Computed values

Formula & Space group & System & Functional & Remark & Result \\
\hline
KRbLaBiSe$_{4}$ & P2/m & - & PBEsol & - & min. optical phonon freq. at Γ (imag. as negative) 41.11 1/cm; orientationally averaged electronic relative permittivity ε$_{r}$,∞ 6.857; direction-averaged n(0) 2.619 \\
MgTiCuZn & F$\bar{4}$3m & at p = 5 GPa & HSE06 & - & min. optical phonon freq. at Γ (imag. as negative) 140.3 1/cm \\
Hg$_{4}$S$_{2}$SeTe & P3m1 & - & PBEsol & metallic, and in good metals electrons carry most of the heat; the lattice part leaves out scattering by electrons, so may be too high & min. optical phonon freq. at Γ (imag. as negative) 16.67 1/cm; average κ$_{L}$ at 300 K 0.534 W/m·K; basal-plane (⊥ c) lattice thermal conductivity at T = 300 K 0.552 W/m·K; κ$_{L}$,c(300 K) 0.498 W/m·K; Tr(κ$_{L}$)/3 at 300 K with zero isotopic mass variance 0.535 W/m·K \\
WNb$_{2}$Mo$_{3}$ & Cmmm & - & PET-OMat-S (machine-learned potential) & - & min. optical phonon freq. at Γ (imag. as negative) 62.30 1/cm \\
Sc$_{3}$Cu$_{2}$Zn & P4/mmm & -0.5% uniaxial strain parallel to [110] & MACE-MPA-0 (machine-learned potential) & - & min. optical phonon freq. at Γ (imag. as negative) 89.83 1/cm \\
MgScCu & P$\bar{6}$2m & - & PBEsol & - & min. optical phonon freq. at Γ (imag. as negative) 112.4 1/cm \\
cubic KTaO$_{3}$ & - & relaxed from P4mm & r²SCAN & doubtful & min. optical phonon freq. at Γ (imag. as negative) 47.23 1/cm \\
Hf$_{4}$ZnC$_{2}$P & P$\bar{6}$m2 & - & MACE-MPA-0 (machine-learned potential) & - & min. optical phonon freq. at Γ (imag. as negative) 56.61 1/cm \\